Calculated properties

With PBE0, we obtain for Li2Si3B2O10 (P3_121) a mean atomic volume of 10.5 Å^3/atom.
Calculations on CuGaCl4 (P-42c) with optB86b-vdW yield a ΔHf of -1.06 eV/atom.
Calculations on Zr4NiSi (zirconium nickel silicide) (P4/mcc) with DFT-r2SCAN yield a degree of current spin polarization (negative when minority-spin dominated) of 12 %, a minimum plasma frequency over all directions of 2.29 eV, a largest principal plasma frequency of 3.27 eV, a resistivity–mean free path product of 20.1 10⁻¹⁶ Ω m², a minimum ρλ over the transport axes of 14.0 10⁻¹⁶ Ω m² and a (ρλ)_max (worst axis) of 25.7 10⁻¹⁶ Ω m².
Calculations on the U-Hf compound U2Hf (P6/mmm) with DFT-r2SCAN yield a crystal density of 17.34 g cm⁻³, an energy above the lowest-energy combination of other phases of 79 meV atom⁻¹, a cohesive energy of 5.68 eV/atom and a total density of states (TDOS) at EF of 1.45 per eV per atom.
With r²SCAN+D4, we obtain for Cu2O2S (I-4) a mean atomic volume of 14.1 Å^3/atom.
Calculations on DyGeBO5 (P3_1) with PBEsol, for one domain at 0 K yield a magnitude of d33 along [001] of 2.9 pC/N.
Calculations on NaSbTe2 (R-3m) with r²SCAN with spin-orbit coupling yield a signed inversion gap at the r2SCAN level (positive if normal, negative if inverted) of 0.98 eV.
With DFT-r2SCAN, we obtain for La3Pt2Si (lanthanum platinum silicide) (Cmcm) a net magnetization of 0.00 μ_B/atom.
Calculations on BaCuInS3 (barium copper indium sulfide) (Cmcm) with DFT-r2SCAN yield a mean atomic volume of 22.2 Å^3/atom.
Calculations on HgTe2O5 (P2_1/c) with r²SCAN+rVV10 (remark: without LO-TO splitting) yield a highest-frequency Γ mode without LO–TO splitting of 778 cm-1.
With DFT-r2SCAN, we obtain for the Ba-Ni-Al compound BaNi2Al9 (P6/mmm) a net magnetization of 0.00 μ_B/atom.
Calculations on NbNiP8 (niobium nickel phosphide) (P-31c) (wavelength: 633, thickness: 10) with DFT-PBEsol yield a mean absorption cross section per unit volume of a small sphere in water at wavelengths from 400 to 700 nm of 10.7 μm² per μm³, a mean absorption cross section per unit volume of a small sphere in water at wavelengths from 700 to 1350 nm of 4.0 μm² per μm³ and an average interband ε2 from 800 to 2500 nm of 40.6.